Calculated properties

At the a collision-limit estimate on CCSD(T)//PBE0-D3(BJ) with Lindemann falloff level, the gas-phase reaction Al(CH3CH(CH2)CH3)2(CH3) → Al(CH3CH(CH2)CH3)2 + CH3 (remark: not checked against measurements) shows a log10 of an upper bound on the rate constant in s⁻¹ at 300 °C, in 100 Pa of N2 of -13.5.

According to a collision-limit estimate on CCSD(T)//PBE0-D3(BJ) with Lindemann falloff, the gas-phase reaction Pt(CH3)2(cod) → Pt(CH3)(cod) + CH3 (cod: 1,5-cyclooctadiene) (remark: not checked against measurements) has a log10 of an upper bound on the rate constant in s⁻¹ at 300 °C, in 100 Pa of N2 of -8.1.

According to a collision-limit estimate on ωB97M-V//PBE0-D3(BJ) with Lindemann falloff, the gas-phase reaction Al(CH3CH(CH2)CH3)2Cl → Al(CH3CH(CH2)CH3)Cl + CH3CH(CH2)CH3 (remark: not checked against measurements) has a log10 of an upper bound on the rate constant in s⁻¹ at 300 °C, in 100 Pa of N2 of -10.4.

According to a collision-limit estimate on ωB97M(2)//PBE0-D3(BJ) with Lindemann falloff, the gas-phase reaction cyclo[CHCHCHCHCHCHCHCH] → cyclo[CCHCHCHCHCHCHCH] + H (remark: not checked against measurements) has a log10 of an upper bound on the rate constant in s⁻¹ at 300 °C, in 100 Pa of N2 of -19.9.

According to a collision-limit estimate on r2SCAN-D4//PBE0-D3(BJ) with Lindemann falloff, the gas-phase reaction Al(N(CH3)2)2(Me-amd) → Al(N(CH3)2)2 + Me-amd (Me-amd: N,N'-dimethylacetamidinate) (remark: not checked against measurements) has a log10 of an upper bound on the rate constant in s⁻¹ at 300 °C, in 100 Pa of N2 of -21.6.

According to a collision-limit estimate on r2SCAN-D4//PBE0-D3(BJ) with Lindemann falloff, the gas-phase reaction CHCCHCCCHCHO → CHCCHCCCHCO + H (remark: not checked against measurements) has a log10 of an upper bound on the rate constant in s⁻¹ at 300 °C, in 100 Pa of N2 of -9.6.

According to a collision-limit estimate on r2SCAN-D4//PBE0-D3(BJ) with Lindemann falloff, the gas-phase reaction Al(CH3CH(CH3)O)(C2H5)2 → Al(CH3CH(CH3)O)(C2H5) + C2H5 (remark: not checked against measurements) has a log10 of an upper bound on the rate constant in s⁻¹ at 300 °C, in 100 Pa of N2 of -6.0.

According to a collision-limit estimate on CCSD(T)//PBE0-D3(BJ) with Lindemann falloff, the gas-phase reaction CH3NHCH2CH2N(CH3)CH3 → CH3NHCH2CH2NCH3 + CH3 (remark: not checked against measurements) has a log10 of an upper bound on the rate constant in s⁻¹ at 300 °C, in 100 Pa of N2 of -9.2.

At the a collision-limit estimate on ωB97M-V//PBE0-D3(BJ) with Lindemann falloff level, the gas-phase reaction AlHF2 → AlF2 + H (remark: not checked against measurements) shows a log10 of an upper bound on the rate constant in s⁻¹ at 300 °C, in 100 Pa of N2 of -20.6.

At the a collision-limit estimate on ωB97M-V//PBE0-D3(BJ) with Lindemann falloff level, the gas-phase reaction WO2F → WOF + O (remark: not checked against measurements) shows a log10 of an upper bound on the rate constant in s⁻¹ at 300 °C, in 100 Pa of N2 of -46.8.

At the a collision-limit estimate on ωB97M-V//PBE0-D3(BJ) with Lindemann falloff level, the gas-phase reaction RhCl3 → RhCl2 + Cl (remark: not checked against measurements; unsure, as CCSD(T) disagrees; a ground state's spin is unsure; the products need a change of spin) shows a log10 of an upper bound on the rate constant in s⁻¹ at 300 °C, in 100 Pa of N2 of -5.0.

According to a collision-limit estimate on ωB97M-V//PBE0-D3(BJ) with Lindemann falloff, the gas-phase reaction CH3CHNH → CH2CHNH + H (remark: not checked against measurements) has a log10 of an upper bound on the rate constant in s⁻¹ at 300 °C, in 100 Pa of N2 of -18.3.

At the a collision-limit estimate on CCSD(T)//PBE0-D3(BJ) with Lindemann falloff level, the gas-phase reaction Al(CH3)Cl2 → AlCl2 + CH3 (remark: not checked against measurements) shows a log10 of an upper bound on the rate constant in s⁻¹ at 300 °C, in 100 Pa of N2 of -14.1.

According to transition-state theory on CCSD(T)//PBE0-D3(BJ) with Lindemann falloff, the gas-phase reaction Sc(MeCp)3 → Sc(cyclo[C(CH2)CHCHCHCH])(MeCp) + MeCpH (MeCpH: 1-methylcyclopentadiene) (remark: the same calculation in ωB97M-V missed its lab check on main-group rates; the saddle lies below the separated products; a bond opens before this saddle, over an unknown barrier) has a log10 of an upper bound on the rate constant in s⁻¹ at 300 °C, in 100 Pa of N2 of -4.0.

According to a collision-limit estimate on PBE0-D3(BJ) with Lindemann falloff, the gas-phase reaction CH2CHNCH2 → CH2CH + CH2N (remark: not checked against measurements) has a log10 of an upper bound on the rate constant in s⁻¹ at 300 °C, in 100 Pa of N2 of -14.5.

According to a collision-limit estimate on r2SCAN-D4//PBE0-D3(BJ) with Lindemann falloff, the gas-phase reaction WO2Cl → WOCl + O (remark: not checked against measurements) has a log10 of an upper bound on the rate constant in s⁻¹ at 300 °C, in 100 Pa of N2 of -49.3.